First-principles data

monoclinic La3AuO6 [P2/m, monoclinic], free holes by r2SCAN with spin–orbit coupling → highest power factor over relaxation time (300 K) 13 ×10¹⁰ W/(m K² s), highest power factor over relaxation time (600 K) 20 ×10¹⁰ W/(m K² s), highest power factor over relaxation time (900 K) 21 ×10¹⁰ W/(m K² s)
orthorhombic LiGaS2 [Pna21, orthorhombic], free holes by r2SCAN with spin–orbit coupling → highest power factor over relaxation time (300 K) 8.3 ×10¹⁰ W/(m K² s), highest power factor over relaxation time (600 K) 21 ×10¹⁰ W/(m K² s), highest power factor over relaxation time (900 K) 29 ×10¹⁰ W/(m K² s)
tetragonal SrHI [P4/nmm, tetragonal], free carriers (electrons) by HSE06 with spin–orbit coupling → highest power factor over relaxation time (with a coefficient of at least 100 microvolt per K, 300 K) 7.0 ×10¹⁰ W/(m K² s)
Ta2O5 [Cm], electrons by r2SCAN with spin–orbit coupling → highest power factor over relaxation time (300 K) 8.2 ×10¹⁰ W/(m K² s), highest power factor over relaxation time (600 K) 11 ×10¹⁰ W/(m K² s), highest power factor over relaxation time (900 K) 12 ×10¹⁰ W/(m K² s)
monoclinic Ca2MgMoO6 [P21/c, monoclinic], free holes by HSE06 with spin–orbit coupling (remark: The holes are so heavy that they may hop rather than move in bands, which the calculation assumes) → highest power factor over relaxation time (300 K) 10 ×10¹⁰ W/(m K² s), highest power factor over relaxation time (600 K) 14 ×10¹⁰ W/(m K² s), highest power factor over relaxation time (900 K) 17 ×10¹⁰ W/(m K² s)
trigonal Ba2H3Br [P-3m1, trigonal], free carriers (electrons) by HSE06 with spin–orbit coupling → highest power factor over relaxation time (with a coefficient of at least 100 microvolt per K, 300 K) 11 ×10¹⁰ W/(m K² s)
Ag2MgGeS4 [I-4], holes by r2SCAN with spin–orbit coupling → highest power factor over relaxation time (300 K) 28 ×10¹⁰ W/(m K² s), highest power factor over relaxation time (600 K) 37 ×10¹⁰ W/(m K² s), highest power factor over relaxation time (900 K) 40 ×10¹⁰ W/(m K² s)
LaAgO3 [Pbcm], electrons by HSE06 with spin–orbit coupling → highest power factor over relaxation time (300 K) 14 ×10¹⁰ W/(m K² s), highest power factor over relaxation time (600 K) 28 ×10¹⁰ W/(m K² s), highest power factor over relaxation time (900 K) 37 ×10¹⁰ W/(m K² s)